According to B3LYP-D4/C-PCM with 12 explicit outer waters, aqueous [PtBr(H2O)3]⁺ (square planar, singlet) has a mean Pt–Br bond distance of 2.447 Å, an average platinum–water bond length of 2.063 Å, a number of hydrogen bonds donated to outer-sphere water molecules of 5 and a number of hydrogen bonds accepted from outer-sphere water molecules of 4.